Calculated properties

compound	symmetry	theory	remark	heat of formation [eV atom⁻¹]	observed
tetragonal CaYIr2	P4/mmm	GGA-PBEsol	-	-0.40	-
cubic CuIn2	Fm-3m	HSE	doubtful: it includes the strain energy of another functional's geometry	-0.05	-
monoclinic ScGe2SbSe5	Cm	optPBE-vdW	-	-0.63	-
Ru2PtNi	Pmm2	LDA	doubtful: it includes the strain energy of another functional's geometry	0.03	-
trigonal CdSiTeO6	P312	r²SCAN	-	-1.78	-
double perovskite Sr2AlTaO6	Fm-3m	OFR2	-	-3.19	-
V4C3	C2/m	GGA-PBEsol	-	-0.55	-
rhombohedral SrTiO3	R-3c	MACE-MPA-0 (machine-learned potential)	-	-3.30	SrTiO3 (Pm-3m): formation enthalpy = -398.9 kcal/mol, or -3.46 eV/atom
CdZn4SSe4	R3m	HSE	-	-0.85	-
monoclinic CaCdH2O2F2	Pm	r²SCAN	-	-2.26	-
TiIrCoAl	F-43m	RPA@PBEsol	doubtful: it includes the strain energy of another functional's geometry	-0.79	-
monoclinic Zn2HgAsI3	Pm	PET-OMAD-S (machine-learned potential)	-	-0.43	-